First-principles data

1. WRuNi2 [No. 119]: PET-OMat-S (machine-learned potential) elastic stiffness c44 126.6 GPa, Hill-averaged Poisson ratio 0.321, longitudinal wave velocity of the polycrystalline aggregate 5.417 km s⁻¹, transverse elastic wave velocity in the polycrystal 2.784 km s⁻¹, elastic-constant Debye temperature T_D 396.3 K
2. BaIrAs2 [R-3m]: HSE theoretical band-gap energy 0.0 eV
3. zinc-blende magnesium selenide, +2.25% biaxial strain in the (111) plane, other dimensions held: PBEsol+D3 (remark: without LO-TO splitting) highest-frequency Γ mode without LO–TO splitting 269 1/cm
4. Mg3HgTe4 [No. 215], -1.5% uniaxial strain along [001]: HSE frequency of the lowest Γ-point optical mode (negative values denote imaginary frequencies) 35.29 1/cm
5. Sr2PdH4 [No. 139]: LMBJ hole effective mass (harmonic mean over directions) 1.143 m_e
6. Ti4MoWAl6 [No. 12]: r2SCAN-L DOS near E_F (about ±0.4 eV) 0.627 states/eV per atom
7. RbLaIn2Cl6 [R3]: HSE elastic stiffness c13 7.10 GPa, elastic stiffness c33 10.20 GPa, elastic stiffness c44 4.27 GPa, Hill-averaged Poisson ratio 0.371, longitudinal wave velocity of the polycrystalline aggregate 2.192 km s⁻¹, transverse elastic wave velocity in the polycrystal 0.993 km s⁻¹
8. K2CdF6 [No. 225]: WC ΔH_f -1.9 eV/atom
9. SrCa3Ag6Ga2 [R3m]: r2SCAN+SOC ΔH_f -0.3 eV/atom
10. 2H-tungsten telluride [No. 194], +0.8% uniaxial strain along [0001]: r2SCAN+rVV10 cell volume per atom 26 Å^3/atom
11. Cd5SSe3Te [No. 160], at 4 GPa: Stillinger-Weber (force field) cell volume per atom 26 Å^3/atom
12. Mo2Si2C [P63/mmc]: GGA-PBEsol elastic stiffness c33 473.3 GPa, elastic stiffness c44 78.50 GPa, Hill-averaged Poisson ratio 0.335, longitudinal wave velocity of the polycrystalline aggregate 6.813 km s⁻¹, transverse elastic wave velocity in the polycrystal 3.391 km s⁻¹, elastic-constant Debye temperature T_D 474.1 K
13. SrCaHgGe [No. 119]: MACE-MPA-0 (machine-learned potential) (remark: doubtful) mixing enthalpy with respect to Fm-3m Sr2HgGe and Fm-3m Ca2HgGe 13.72 meV atom⁻¹
14. Cu2CdGeS2Se2 [No. 42]: r²SCAN cell parameter a 7.947 angstrom, lattice parameter b 7.973 angstrom, cell length c 10.79 angstrom, density 5.189 g cm⁻³, mean nearest-neighbour distance 2.342 angstrom
15. CaCuSn [P4/nmm]: HISS cell volume per atom 24 Å^3/atom
16. PdCuP2 [P-3m1]: PET-OMat-S (machine-learned potential) cell volume per atom 15 Å^3/atom